Calculations on lithium calcium germanate (Li2CaGeO4) (I-42m) with r2SCAN yield a max. thickness-shear k² of 22.2 %, a thin-film piezo coefficient e31f (max.) of 1.76 C/m2 and a maximum energy harvesting figure of merit of 29.3 GPa.
Calculations on Pr4NS3Cl3 (P6_3mc) with r2SCAN yield a max. thickness-shear k² of 0.5 %, a thin-film piezo coefficient e31f (max.) of 0.16 C/m2 and a maximum energy harvesting figure of merit of 0.21 GPa.